Calculated properties

| Formula | Symmetry | Case | Method | Remark | Surface energy σ [J m-2] |
|---|---|---|---|---|---|
| HfTi4MoN6 | C2/m | (100) surface, 4.5 Å film | HSE06 | doubtful: it includes the strain energy of another functional's geometry | 2.81 |
| Fe2HfF8 | I-42m, no. 121 | (110) slab, slab thickness = 3.5 Å | SOGGA | doubtful: it includes the strain energy of another functional's geometry | 0.64 |
| ThCrS3 | Pnma, no. 62 | (100) slab, slab thickness = 3.5 Å | PBEsol | not the ground state | 0.65 |
| SrRhGe3 | I4mm, no. 107 | (100) slab, slab thickness = 8.8 Å | HISS | doubtful: it includes the strain energy of another functional's geometry | 0.95 |
| AuAg4Zn4 | I4/mmm, no. 139 | (110) slab, slab thickness = 6.2 Å | PBEsol | - | 1.12 |
| Li4CuNBr2 | Immm, no. 71 | (100) slab, slab thickness = 9.1 Å | PBEsol | - | 0.84 |
| Mg2Sc2Co | I4/mmm, no. 139 | (101) slab, slab thickness = 12.3 Å | PBEsol | - | 1.31 |
| AgZn4 | C2/m, no. 12 | (110) slab, slab thickness = 10.5 Å | r2SCAN+D4 | - | 1.01 |
| MnCuGa | P-62m, no. 189 | (10-10) slab, slab thickness = 8.1 Å | PBEsol | - | 1.65 |
| CdF2 | P42/mnm, no. 136 | (110) slab, slab thickness = 14.5 Å | r2SCAN | - | 0.51 |
| ZrCuSn | P-6m2, no. 187 | (11-20) slab, slab thickness = 8.8 Å | vdW-DF2 | doubtful: it includes the strain energy of another functional's geometry | 1.05 |
| Hf2ZnN | R-3m, no. 166 | (11-20) slab, slab thickness = 8.0 Å | PBEsol | - | 2.21 |
| RuRhPt2Al4 | P4mm, no. 99 | (110) slab, slab thickness = 8.7 Å | r2SCAN | - | 1.59 |
| VTaO4 | P21/c | (001) surface, 10.0 Å film | r2SCAN+D3(BJ) | doubtful: it includes the strain energy of another functional's geometry | 1.70 |
| TiFe2In | P4/mmm | (110) surface, 8.5 Å film | PBEsol | doubtful | 1.67 |
| CsRu2As2 | I4/mmm | (101) surface, 11.6 Å film | r2SCAN+D3(BJ)-ATM | - | 1.24 |
| ordered AlAs0.25Sb0.75 | P3m1, no. 156 | (11-20) slab, slab thickness = 6.4 Å | LDA | doubtful: it includes the strain energy of another functional's geometry | 0.70 |
| Mg6AuBi2 | P-62m, no. 189 | (10-10) slab, slab thickness = 13.2 Å | r2SCAN | - | 0.44 |
| Cu3Al4 | R3m, no. 160 | (11-20) slab, slab thickness = 5.5 Å | HSE06 | doubtful: it includes the strain energy of another functional's geometry | 1.07 |
| Nb5Cu | P4/mmm, no. 123 | (110) slab, slab thickness = 7.0 Å | GAM | doubtful: it includes the strain energy of another functional's geometry | 2.58 |
| Ti2Ni3 | Cmcm, no. 63 | (001) slab, slab thickness = 6.4 Å | PBEsol | - | 2.09 |
| BaIr2As2 | I4/mmm, no. 139 | (101) slab, slab thickness = 15.4 Å | r2SCAN | - | 0.83 |
| Sr3IrN3 | P63/m | (0001) surface, 10.5 Å film | PET-MAD-S 1.6 (machine-learned potential) | - | 0.71 |
| Sc8FeCu2 | C2/m | (110) surface, 13.4 Å film | LDA | doubtful: it includes the strain energy of another functional's geometry | 1.53 |